| crystal | space group | case | functional | result |
|---|---|---|---|---|
| Cd2BiCl | R3m | - | r2SCAN meta-GGA | DOS within ~0.2 eV of E_F 0.177 states/eV per atom; mean Fermi speed 3.663 10⁵ m/s |
| orthorhombic Sc2Si3 | Immm, No. 71 | in the unit cell of Sc2Ge3 | r2SCAN meta-GGA | DOS within ~0.2 eV of E_F 0.403 states/eV per atom |